1. Ni3Fe2(SeO3)6·2H2O (P-1): r²SCAN+U+rVV10 exfoliation energy 38.7 meV/Å²
2. Al2SeS (P3m1): an optimally tuned hybrid (PBE-based, with a spin-orbit correction) theoretical excess of the least direct gap over the band gap, by the optimally tuned hybrid 0.10 eV
3. GaAgTeSe (I212121, No. 24), sodium interstitial (Na_i): the study of a defect (r²SCAN+rVV10, against HSE06's band edges) defect's formation energy in mid-gap, under the growth that favours it 1.30 eV, interstitial's formation energy in mid-gap, from its element -0.92 eV
4. Nb5Te4 (niobium telluride) (I4/m, No. 87): r²SCAN+rVV10 surface energy of the lowest termination of the easiest face 0.39 J/m²